First-principles data

hybrid DFT (HSE06) gives As4Cd2SiSn in I-42m, No. 121 (uniaxial strain ∥ [100]: +1.2%) a volume of 26.2 Å³ per atom. HSEsol predicts that CuBC4N4 in P-43m has a theoretical band gap of 4.88 eV. MACE-MPA-0+D3(BJ) (machine-learned potential) gives beryllium zinc oxide (BeZn3O4) in P-4m2, No. 115 an elastic constant C44 of 68.35 GPa, a Poisson's ratio (Hill average) of 0.341, a longitudinal speed of sound in a polycrystal of 6.411 km/s, a transverse speed of sound in a polycrystal of 3.151 km/s and an elastic Debye temperature of 479.2 K. DFT (r2SCAN) predicts that c-Zr3N4 in I-43d (+2% biaxial strain in the (001) plane) has a theoretical band gap of 0.96 eV. In experiments on unstrained Zr3N4 (cubic Th3P4 type, I-43d), the band gap is 1.6 eV (direct; spectroscopy combined with theory, soft X-ray spectroscopy). hybrid DFT (HSE06) predicts that Al2O8PSb in Cmmm, No. 65 has a lowest optical phonon at the zone centre (negative if imaginary) of 183.2 cm⁻¹. DFT (PBEsol) gives TiNiCoAl in F-43m a density of states within about 0.2 eV of the Fermi level of 0.904 states/eV per atom, a mean Fermi velocity of 2.682 10⁵ m/s, a shear modulus (Hill average) of 69.66 GPa, a Young's modulus (Hill average) of 186.3 GPa, an elastic constant C11 of 235.2 GPa and an elastic constant C12 of 168.0 GPa. hybrid DFT (HSE06) predicts that strontium ruthenium hydride (Sr2RuH6) in Fm-3m, No. 225 (+3% biaxial strain parallel to (001)) has a theoretical band gap of 3.58 eV. hybrid DFT (HSE06) gives rock-salt AlN (-2% biaxial strain parallel to (110)) a theoretical band gap of 5.80 eV. Measurements on unstrained AlN (hexagonal) find a band gap of 6.2 eV (300 K, direct). DFT (r2SCAN) predicts that Al2BaCaIn2Te8 in P422, No. 89 (-1% biaxial strain parallel to (001)) has a lowest optical phonon at the zone centre (negative if imaginary) of 41.61 cm⁻¹, a mean electronic relative permittivity of 7.504 and a long-wavelength refractive index (mean over directions) of 2.739. DFT (r2SCAN) gives A15 AlV3 (remark: without LO-TO splitting) a highest zone-center phonon of 360 cm⁻¹. DFT (r2SCAN) gives GeSiSn in P-3m1, No. 164 a density of states within about 0.2 eV of the Fermi level of 0.022 states/eV per atom. HISS+SOC predicts that Ba3Sc2WO9 in P-3m1 has a theoretical band gap of 4.43 eV. DFT (r2SCAN) gives AuPd in P-6m2 (remark: without LO-TO splitting) a highest zone-center phonon of 181 cm⁻¹. PBEsol+U predicts that neodymium cobalt silicide (NdCoSi3) in I4mm, No. 107 has a theoretical band gap of 0.00 eV. DFT-LDA gives BeCdGeS2O2 in C2 a hole mass (harmonic mean over directions) of 0.634 m_e and an energy of mixing from BeCdGeO4 and BeCdGeS4 in the I-4 structure of 35.37 meV/atom. SG4 predicts that Al2As3In2Sb in R3m, No. 160 (uniaxial strain ∥ [1-100]: +3%) has a volume of 27.1 Å³ per atom. DFT (PBEsol) gives tetragonal BaO2 a lowest optical phonon at the zone centre (negative if imaginary) of 162.8 cm⁻¹, a mean electronic relative permittivity of 3.670, a long-wavelength refractive index (mean over directions) of 1.916 and a birefringence (extraordinary less ordinary index) of 0.078. As measured, BaO2 (I4/mmm) has a refractive index of 1.775 (at 589 nm, middle principal value). hybrid DFT (HSE06) gives MgYCu2 intermetallic in Fm-3m, No. 225 a lowest optical phonon at the zone centre (negative if imaginary) of 75.81 cm⁻¹. DFT-LDA predicts that Rb2KTlBr4 in P2/m has a volume of 34.8 Å³ per atom. PBEsol+SOC predicts that Mo8CrW intermetallic in P-1, No. 2 has a density of states within about 0.2 eV of the Fermi level of 0.662 states/eV per atom. PET-MAD-S 1.6 (machine-learned potential) gives GePbSTe in Cm, No. 8 (remark: without LO-TO splitting) a highest zone-center phonon of 265 cm⁻¹. DFT (r2SCAN) gives indium aluminum phosphide (In5AlP6) in R3, No. 146 (remark: without LO-TO splitting) a highest zone-center phonon of 399 cm⁻¹. PET-OMat-S (machine-learned potential) predicts that lithium aluminum telluride (LiAlTe2) in P3m1, No. 156 has a volume of 27.0 Å³ per atom. hybrid DFT (HSE06) predicts that In2Sc3N5 in C2/m has a volume of 11.8 Å³ per atom.